Simulation summary

(101) face of alpha-cristobalite SiO2 with 2.4 O-bound trimethylsilyl groups and 2.4 OH groups per square nanometre, C atom (in a molecule with no bond to the surface; bonded to 3 H and C; one of 2 alike) of intact adsorbed ZnEt2, coverage 0.61 × 10¹⁴ cm⁻² by PBEsol ΔSCF on r²SCAN+rVV10 geometries (remark: not checked against measurements; one of several forms of this termination) -> carbon 1s binding-energy shift relative to gas-phase Zn(C2H5)2 C bonded to 3 H and C -1.42 eV